LAK + a wind-force scattering model gives the exchange of a solute In atom with a neighboring Ru vacancy in hexagonal Ru (P6_3/mmc) (migration path of 2.7 Å, initial-to-final site vector (1, 1, 0) in crystal coordinates) (remark: the same calculation in r2SCAN missed its lab check; its sign is often wrong in transition metals) an electron-wind coefficient K, the wind's effective charge times the resistivity (negative if pushed along the electron flow) (current along the jump) of 59 μΩ cm.
r2SCAN + a wind-force scattering model gives the exchange of a solute Zn atom with a neighboring Ta vacancy in cubic Ta (Im-3m) (migration path of 2.86 Å, initial-to-final site vector (0.5, 0.5, 0.5) in crystal coordinates) (remark: this method missed its lab check; its sign is often wrong in transition metals) an electron-wind coefficient K, the wind's effective charge times the resistivity (negative if pushed along the electron flow) (current along the jump) of 64 μΩ cm.